Simulation summary

Q: What does r²SCAN give for the Co5U(10-11) surface in R-3m, rhombohedral?
A: The adsorption energy of H2O by r2SCAN is -0.80 eV, the adsorption energy of NH3 by r2SCAN is -1.19 eV and the adsorption energy of H2O less that of NH3 by r2SCAN is 0.393 eV.